Simulation summary

[HSE06 hybrid DFT] 2H-aluminium nitride, defect pair of hafnium at the aluminum position and germanium at the aluminum position, charge +1, spin 1/2, about C1 symmetry, nucleus: Al with 4 N at 1.88 to 1.90 Å, 5.3 Å from the atom with the most spin (remark: this charge is never the stable one; the isotropic part lacks core polarization): principal ²⁷Al hyperfine value (smallest in size) = 16.3 MHz, principal ²⁷Al hyperfine value (middle in size) = 16.4 MHz, principal ²⁷Al hyperfine value (largest in size) = 19.2 MHz
[HSE06 hybrid DFT] alpha-aluminum(III) oxide, defect pair of carbon at the oxygen position and carbon at the oxygen position, charge +1, spin 1/2, about C1 symmetry, nucleus: Al with 5 O at 1.86 to 1.97 Å and 1 C at 2.04 Å, 2.78 Å from the atom with the most spin (remark: the isotropic part lacks core polarization): principal ²⁷Al hyperfine value (smallest in size) = 103 MHz, principal ²⁷Al hyperfine value (middle in size) = 103 MHz, principal ²⁷Al hyperfine value (largest in size) = 126 MHz